Task: estimate the r2SCAN+rVV10 result for one Xe atom in non-crystalline SiC hydrogenated to 42 at.% H (cell formula Si40C44H60) (energetically preferred site in one glass model, centered 2.87 Å from the nearest atom of the unperturbed network, closest approach Xe–H at 2.90 Å, guest at rest) (remark: the glass is a bond-switching model).
Answer: Bader charge on Xe 0.03 e, maximum displacement d_max of any glass atom 0.04 angstrom and energy cost of deforming the glass 0.01 eV

Task: estimate the r2SCAN+rVV10 result for one Xe atom in CH2-bridged OSG (SiCOH) with CH2 at 25% of the bridging sites (modeled as Si32C16O48H32) (saddle-point configuration, bottleneck ring of one model cell (11 Si, 3 C, 8 O), center-to-nearest-atom distance 1.23 Å in the undisturbed glass, minimum contact distance 2.44 Å (Xe···H)) (remark: the glass is a bond-switching model).
Answer: Bader charge on Xe 0.05 e, maximum displacement d_max of any glass atom 1.79 angstrom and energy cost of deforming the glass 1.52 eV

Q: What does r2SCAN+rVV10 give for one Xe atom in a-SiOC (9 at.% C, H-free, Si42C10O64 supercell) (energetically preferred site in one glass model, centered 3.46 Å from the nearest atom of the unperturbed network, closest approach Xe–O at 3.49 Å, guest at rest) (remark: the glass is a bond-switching model)?
A: The Bader charge on Xe is 0.04 e, the maximum displacement d_max of any glass atom is 0.03 angstrom and the energy cost of deforming the glass is 0.00 eV.

Q: What does r2SCAN+rVV10 give for one Xe atom in Si4O5N2 glass (at one cell's bottleneck, in a ring of 6 Si, 3 N and 3 O atoms, centred 1.94 Å from the nearest atom of the undisturbed glass, closest contact Xe to Si 2.79 Å, at the transition state) (remark: a learned potential made the glass)?
A: The Bader charge on Xe is 0.04 e, the maximum displacement d_max of any glass atom is 0.89 angstrom and the energy cost of deforming the glass is 1.38 eV.